{"compound": "CoMg3ZnO5", "space_group": "Imm2, orthorhombic", "method": "GGA-PBE", "mass density [g/cm^3]": 4.748, "average nearest-neighbor distance ⟨d_NN⟩ [angstrom]": 2.120, "cell parameter a [angstrom]": 3.003, "b-axis lattice constant [angstrom]": 4.265, "unit-cell edge length c [angstrom]": 15.14, "average nearest-neighbor distance around Zn (CN = 6) [angstrom]": 2.149}
{"compound": "MgIn2As", "space_group": "Cm", "method": "GGA-PBEsol", "mass density [g/cm^3]": 5.700, "average nearest-neighbor distance ⟨d_NN⟩ [angstrom]": 2.750, "average nearest-neighbor distance around As (CN = 7) [angstrom]": 2.833}